- Cu2LaSn (space group P63/mmc, hexagonal): r2SCAN average interband ε₂ between 800 and 2500 nm 21
- Ga3Ir4Y2Zr (space group P-4m2, tetragonal): r2SCAN average interband ε₂ between 800 and 2500 nm 30
- SrTcPH (space group P4/nmm): r2SCAN average interband ε₂ between 800 and 2500 nm 9.0
- BaIr2Zn (space group R3m, rhombohedral): r2SCAN average interband ε₂ between 800 and 2500 nm 15